Calculated properties

C$_{10}$H$_{19}$NO$_6$ (space group P1, #1) / r2SCAN+rVV10 / formation energy per atom -0.41 eV/atom
UGd$_2$N$_4$ (space group Pbam, #55) / DFT-r2SCAN / formation energy per atom -1.76 eV/atom
DyNiIn2 (space group Cmcm) / DFT-r2SCAN / formation energy per atom -0.54 eV/atom
YNbAl4 (space group F-43m) / DFT-r2SCAN / formation energy per atom -0.43 eV/atom
YLa$_3$ (space group C2/m, #12) / DFT-r2SCAN / formation energy per atom 0.02 eV/atom
In$_2$ZnMg$_6$ (space group P$\bar{6}$2m, #189) / DFT-r2SCAN / formation energy per atom -0.12 eV/atom
Fe6Pd5Pt (space group Immm) / DFT-r2SCAN / formation energy per atom -0.16 eV/atom
Co$_3$YGeB (space group P6/mmm, #191) / DFT-r2SCAN / formation energy per atom -0.42 eV/atom
Pb$_2$P$_2$Se$_6$ (lead selenohypodiphosphate) (space group P2$_1$/c, #14) / r2SCAN+rVV10 / formation energy per atom -0.41 eV/atom
ScYSi$_4$CN$_6$ (space group P6$_3$mc, #186) / DFT-r2SCAN / formation energy per atom -1.37 eV/atom
CaPdPtAl2 (space group P4/nmm) / DFT-r2SCAN / formation energy per atom -0.99 eV/atom
Ba$_2$GeO$_4$ (dibarium germanate) (space group P2$_1$/c, #14) / DFT-r2SCAN / formation energy per atom -2.66 eV/atom
Sr5Ga9 (space group R-3m) / DFT-r2SCAN / formation energy per atom -0.48 eV/atom
SnRuY (space group Pnma, #62) / DFT-r2SCAN / formation energy per atom -0.56 eV/atom
ZnCoTi$_4$ (space group P4/mmm, #123) / DFT-r2SCAN / formation energy per atom -0.23 eV/atom
AuMnAg$_2$Br$_6$ (space group R3, #146) / r2SCAN+U+rVV10 / formation energy per atom -0.53 eV/atom
ScRhPtSn (space group F-43m) / DFT-r2SCAN / formation energy per atom -0.90 eV/atom
Ti5InGa4 (space group P4/mmm) / DFT-r2SCAN / formation energy per atom -0.47 eV/atom
PdNiF$_2$ (space group R$\bar{3}$m, #166) / r2SCAN+U+rVV10 / formation energy per atom -1.19 eV/atom
In$_3$Ni$_4$La$_2$ (space group Cmce, #64) / DFT-r2SCAN / formation energy per atom -0.37 eV/atom
Y$_4$SiPSe$_2$ (space group P2/m, #10) / DFT-r2SCAN / formation energy per atom -1.80 eV/atom
LuCuSn (space group P63mc) / DFT-r2SCAN / formation energy per atom -0.60 eV/atom
Ba3ZnSi2 (space group P21/c) / DFT-r2SCAN / formation energy per atom -0.42 eV/atom
TlRbSe$_4$ (space group Cm, #8) / r2SCAN+rVV10 / formation energy per atom -0.48 eV/atom